Computed values

SevenNet-0+D3(BJ) (machine-learned potential) predicts that As2 Ga4 In1 P3 in R3m, #160 has a Voigt–Reuss–Hill shear modulus of 25.54 GPa, an E_VRH of 68.33 GPa, an elastic constant C11 of 105.2 GPa, an elastic constant C12 of 52.09 GPa, an elastic constant C13 of 49.09 GPa and an elastic constant C33 of 121.2 GPa.
MACE-MPA-0+D3(BJ) (machine-learned potential) predicts that Sr2Bi2O2S3 in C2/m has a Voigt–Reuss–Hill shear modulus of 22.99 GPa, an E_VRH of 59.46 GPa, an isotropic Poisson ratio (VRH) of 0.293, a longitudinal wave speed cL in a polycrystal of 3.627 km s⁻¹, an aggregate shear-wave velocity VS of 1.963 km s⁻¹ and a θD^el of 231.7 K.
r2SCAN meta-GGA gives tetragonal LaVO4 a Voigt–Reuss–Hill shear modulus of 35.55 GPa, an E_VRH of 96.78 GPa, an elastic constant C11 of 200.4 GPa, an elastic constant C12 of 36.49 GPa, an elastic constant C13 of 78.66 GPa and an elastic constant C33 of 293.9 GPa.
PET-OMAD-S (machine-learned potential) predicts that Al7 P4 Sb3 in R3m, #160 has a Voigt–Reuss–Hill shear modulus of 31.73 GPa, an E_VRH of 81.99 GPa, an elastic constant C11 of 109.1 GPa, an elastic constant C12 of 43.95 GPa, an elastic constant C13 of 38.74 GPa and an elastic constant C33 of 131.2 GPa.
MACE-MPA-0 (machine-learned potential) gives RbK2LaBr6 in R3 a Voigt–Reuss–Hill shear modulus of 3.83 GPa, an E_VRH of 10.39 GPa, an elastic constant C11 of 17.81 GPa, an elastic constant C12 of 10.58 GPa, an elastic constant C13 of 9.52 GPa and an elastic constant C33 of 14.25 GPa.
PET-OMAD-S (machine-learned potential) gives ordered Ta0.25Nb0.75P in Cm, #8 a Voigt–Reuss–Hill shear modulus of 96.63 GPa, an E_VRH of 246.4 GPa, an isotropic Poisson ratio (VRH) of 0.275, a longitudinal wave speed cL in a polycrystal of 6.323 km s⁻¹, an aggregate shear-wave velocity VS of 3.521 km s⁻¹ and a θD^el of 467.8 K.
PET-OMat-S (machine-learned potential) predicts that KTlSn2Br6 in R3 has a Voigt–Reuss–Hill shear modulus of 2.53 GPa, an E_VRH of 6.58 GPa, a highest phonon frequency at q = 0 for the cell used in the calculation of 155.9 1/cm, a mixing enthalpy with respect to R3c TlSnBr3 and R3c KSnBr3 of 0.063 meV atom⁻¹, an isotropic Poisson ratio (VRH) of 0.300 and a longitudinal wave speed cL in a polycrystal of 1.483 km s⁻¹.
r2SCAN meta-GGA gives antiperovskite Mg3NSb a Voigt–Reuss–Hill shear modulus of 69.04 GPa, an E_VRH of 164.2 GPa, an elastic constant C11 of 161.2 GPa, an elastic constant C12 of 51.29 GPa and an elastic constant C44 of 80.40 GPa.